r²SCAN predicts that the (112) facet of CeNi2Si2 (I4/mmm) has a surface energy of 1.65 J/m2.